First-principles data

According to PBEsol on HSE06 geometries, Sc$_{\mathrm{Hf}}$-Cu$_{\mathrm{i}}$ in monoclinic HfO$_{2}$ (P2$_{1}$/c) (charge -1, spin 1/2, about C1 symmetry, nucleus: O with 1 Cu at 1.94 Å, 2 Hf at 2.09 to 2.13 Å and 1 Sc at 2.14 Å, 1.94 Å from the atom with the most spin) (remark: this charge is never the stable one) has an isotropic ¹⁷O hyperfine coupling a of -20.5 MHz, an axial ¹⁷O hyperfine coupling b (A∥ = a + 2b) of -10.8 MHz, a quadrupole coupling eQVzz/h of ¹⁷O of -2.56 MHz and a net spin on the atom (in its Voronoi cell) of 0.068 electrons.